DFT results

r²SCAN run on TlGdSe2 (thallium gadolinium selenide) (No. 227) finished: heat of formation = -1.55 eV atom⁻¹
r²SCAN run on LiB3N (No. 164) finished: heat of formation = -0.45 eV atom⁻¹
r²SCAN run on SrHf20Se12 (strontium hafnium selenide) (No. 166) finished: heat of formation = -1.01 eV atom⁻¹
GGA-PBEsol run on NaB9As2P8 (No. 21) finished: heat of formation = -0.38 eV atom⁻¹
r2SCAN+rVV10 run on YBi2Te4 (yttrium bismuth telluride) (No. 166) finished: heat of formation = -0.63 eV atom⁻¹
r²SCAN run on Ga2Al7 (P4/mmm) finished: heat of formation = 0.02 eV atom⁻¹
r2SCAN+rVV10 run on CsPaSb2 (cesium protactinium antimonide) (No. 164) finished: heat of formation = -0.57 eV atom⁻¹
GGA-PBEsol run on intermetallic CaFe2Ni3 (No. 191) finished: heat of formation = 0.00 eV atom⁻¹
r²SCAN run on Cs2CuGaP2 (cesium copper gallium phosphide) (No. 84) finished: heat of formation = -0.47 eV atom⁻¹
HSE run on MgHo2GeO6 (No. 26) finished: heat of formation = -2.96 eV atom⁻¹
r2SCAN+rVV10 run on Mo11Nb3P7S14 (No. 150) finished: heat of formation = -0.92 eV atom⁻¹
r²SCAN run on Li2HfN2 (lithium hafnium nitride) (No. 164) finished: heat of formation = -1.36 eV atom⁻¹
r²SCAN run on Y8As9S7 (Pm) finished: heat of formation = -1.67 eV atom⁻¹
r2SCAN+rVV10 run on RbSiF5 (P21/c) finished: heat of formation = -3.45 eV atom⁻¹
r²SCAN run on Y4Pa3Bi7 (C2/m) finished: heat of formation = -0.74 eV atom⁻¹
HSE run on cubic double perovskite UZnBa2O6 finished: heat of formation = -2.89 eV atom⁻¹